First-principles data

Formula  Space group  Functional  Bulk modulus [GPa]  experiment
Ca3Mg2Pd4  C2/m, monoclinic  r²SCAN  57  -
SrZnMnF6  P312  r²SCAN+U  71  -
Hf2NiZn3  Pmm2, orthorhombic  r²SCAN  127  -
BiRhSe  P213, cubic  r²SCAN  112  -
Hf2SbAs  P63/mmc, hexagonal  r²SCAN  121  -
Mg4Ag2Ga  R-3m, rhombohedral  r²SCAN  53  -
NbNi4Rh  F-43m, cubic  r²SCAN  243  -
Na2CdSn  P63/mmc, hexagonal  r²SCAN  27  -
BaRh3Si2  Imma, orthorhombic  r²SCAN  147  -
rock-salt HfC  Fm-3m, cubic  r²SCAN  246  bulk modulus 243 GPa (rock salt, single crystal, from measured single-crystal elastic constants)
Y3NTe3  P21/c, monoclinic  r²SCAN+rVV10  55  -
TiTaC2  P4/mmm, tetragonal  r²SCAN  305  -